Computed values

Hf3Co2PtGe3 (space group Amm2); SevenNet-l3i5 (machine-learned potential); shear modulus (Hill average): 55.61 GPa; Young's modulus (Hill average): 150.4 GPa; highest zone-centre vibration of the computed cell: 248.4 cm⁻¹; Poisson's ratio (Hill average): 0.352; longitudinal speed of sound in a polycrystal: 4.424 km/s; transverse speed of sound in a polycrystal: 2.112 km/s
Co5RhNi5 (space group P1, no. 1); MACE-MPA-0 (machine-learned potential); shear modulus (Hill average): 108.7 GPa; Young's modulus (Hill average): 279.1 GPa; highest zone-centre vibration of the computed cell: 246.3 cm⁻¹; energy of mixing from Rh6Ni5 and Co6Ni5 in the P-1 structure: 7.988 meV/atom; Poisson's ratio (Hill average): 0.283; longitudinal speed of sound in a polycrystal: 6.256 km/s